{"formula": "Ca3Pd4Al2", "sg": "C2/m", "xc": "r²SCAN", "ΔH_f [eV atom⁻¹]": -0.78}
{"formula": "C4H5CdN2O4P", "sg": "P2_1/c", "xc": "r2SCAN+rVV10", "ΔH_f [eV atom⁻¹]": -0.73}
{"formula": "ZnNpF6", "sg": "Fm-3m", "xc": "r2SCAN+U", "ΔH_f [eV atom⁻¹]": -3.40}
{"formula": "KCoTiO4", "sg": "I-4", "xc": "r2SCAN+U", "ΔH_f [eV atom⁻¹]": -2.19}
{"formula": "YCoGe2", "sg": "Immm", "xc": "r²SCAN", "ΔH_f [eV atom⁻¹]": -0.60}
{"formula": "Li2NpSnSe4", "sg": "P2/m", "xc": "r²SCAN", "ΔH_f [eV atom⁻¹]": -1.25}
{"formula": "aluminogermanate sodalite Na4Al3Ge3O12Br", "xc": "r²SCAN", "ΔH_f [eV atom⁻¹]": -2.40}
{"formula": "MgPt6B3", "sg": "Cm", "xc": "r²SCAN", "ΔH_f [eV atom⁻¹]": -0.41}